Calculated properties

The Rh_Mg defect in magnesium peroxide in Pa-3 (1 of 8 replaced) was studied in DFT (PBEsol), where its substitutional energy equals 5.42 eV. The N_C defect (site 1 of 2) in Ta4GaC3 in P63/mmc (16.7% N-doped) was studied in r2SCAN+SOC, where its density of electronic states g(E) within roughly 0.4 eV on either side of the Fermi level equals 0.305 states/eV per atom.